First-principles data

When Li$_2$BaMgP$_2$O$_8$ (space group P$\bar{3}$, no. 147) is calculated with HSE, the calculated lowest direct bandgap is 7.92 eV, the ρ is 3.89 g/cm^3 and the E$_{compound}$ − E$_{competing}$ phases is 7 meV/atom.
We ran r2SCAN+rVV10 on the (10-12) surface of Sc5Si3 (space group P63/mcm) and found that its vacuum work function is 3.80 eV.
We ran r²SCAN on MgSiB$_2$O$_6$ (space group R$\bar{3}$, no. 148) and found that its ρ is 3.46 g/cm^3, its E$_{compound}$ − E$_{competing}$ phases is 60 meV/atom and its cohesive energy (E$_{coh}$) is 6.33 eV/atom.
We ran r²SCAN on lithium europium copper arsenide (LiEuCu$_2$As$_2$) (space group P$\bar{3}$m1, no. 164) and found that its net spin moment is 0.00 μB/atom.
When Fe$_5$Sn$_7$ intermetallic (space group I4mm, no. 107) is calculated with r²SCAN, the shear modulus is 40 GPa and the elastic modulus (E) is 99 GPa.
We ran r²SCAN on the (110) surface of CaS (space group F-43m) and found that its ionization potential (IP) is 5.23 eV.
When Sr6Pb2O (space group P21/c) is calculated with r2SCAN+rVV10, the average volume per atom is 32.7 Å³/atom.
We ran r²SCAN on the (101) face of Fe$_5$Sn intermetallic (space group C2/m, no. 12) and found that its specific surface energy is 1.95 J m⁻².
We ran HSE06+D3 on Na2PdSe2 (space group Cmc21) and found that its formation energy from the elements is -0.98 eV/atom.
When cobalt aluminum germanide (CoAl$_6$Ge$_2$) (space group P$\bar{6}$2m, no. 189) is calculated with r²SCAN, the shear modulus is 57 GPa and the elastic modulus (E) is 142 GPa.
When AlGeSe (space group R-3m) is calculated with a learned potential, on slabs that it relaxed and DFT didn't, the ⟨γ⟩_Wulff (MLIP-relaxed slabs, not DFT-relaxed) is 0.29 J m⁻², the Wulff area fraction of the main facet family from slabs relaxed with a machine-learning potential but not with DFT is 78 %, the flatness of the equilibrium crystal shape from slabs relaxed with a machine-learning potential rather than DFT is 6.59, the elongation of the Wulff construction from slabs optimized with a machine learning interatomic potential but not with DFT is 1 and the Wulff shape sphericity (MLIP-relaxed slabs, no DFT relaxation) is 0.54.
We ran r2SCAN+rVV10 on the (221) surface of TiO2-II (space group Pbcn) and found that its specific surface energy is 1.42 J m⁻². In experiments on TiO2 (rutile, P42/mnm), the mean surface energy is 2.2 J/m² (anhydrous surface).
When N$_8$H$_{32}$Te$_4$Br$_{23}$F (space group P4mm, no. 99) is calculated with HSE06+D3, the calculated fundamental gap including spin–orbit effects is 2.24 eV, the ρ is 3.54 g/cm^3 and the E$_{compound}$ − E$_{competing}$ phases is 4 meV/atom.
When orthorhombic Ca$_2$Si is calculated with r2SCAN+rVV10, the net spin moment is 0.00 μB/atom.
When the (311) face of titanium cadmium nitride (Ti$_4$Cd$_2$N) (space group Fd$\bar{3}$m, no. 227) is calculated with r²SCAN, the specific surface energy is 1.36 J m⁻².
We ran HSE06+D3 on CdAg$_2$GeTe$_3$Se (space group Cm, no. 8) and found that its formation energy from the elements is -0.20 eV/atom.